| Crystal | Case | Theory | d(C–H) at the TS (bond formed) [angstrom] | Transition-state interatomic distance of the Ga–C bond broken in the reaction [angstrom] | Transition-state interatomic distance of the In–H bond broken in the reaction [angstrom] | Lower bound on the magnitude of the imaginary frequency at the transition state [cm⁻¹] |
|---|---|---|---|---|---|---|
| InN(0001) with adsorbed H | reaction Ga(C2H5)3(g) + H* → Ga(C2H5)2* + C2H6(g) (exchange with a surface group; the molecule's C atom bonds to the surface group's H atom, and the rest of the molecule stays on the surface) at a surface In atom, H coverage of 3/4 monolayer, surface supercell of 1.30 nm² | r2SCAN+rVV10 | 1.68 | 2.17 | 2.20 | 1035 |